- GaTeCl (P3m1): HSE06 theoretical VBM–CBM gap 2.72 eV
- zinc hafnium sulfide ZnHfS$_3$ (Pnma): HSE06 theoretical VBM–CBM gap 2.66 eV
- K2BeBr4 (P21/m): HSE06 theoretical VBM–CBM gap 5.49 eV
- europium lead arsenide EuPb$_2$As$_2$ (P$\bar{3}$m1): r2SCAN+rVV10 theoretical VBM–CBM gap 0.00 eV
- zirconium nitride fluoride (P4/nmm): HSE06 theoretical VBM–CBM gap 2.74 eV
- lithium protactinium nitride LiPaN$_2$ (Fm$\bar{3}$m): r2SCAN+rVV10 theoretical VBM–CBM gap 1.83 eV
- cubic double perovskite strontium aluminum niobate: DD-r2SCANH with spin-orbit coupling theoretical VBM–CBM gap 5.45 eV
- ScBeAlC2 (P2/m): r2SCAN theoretical VBM–CBM gap 0.16 eV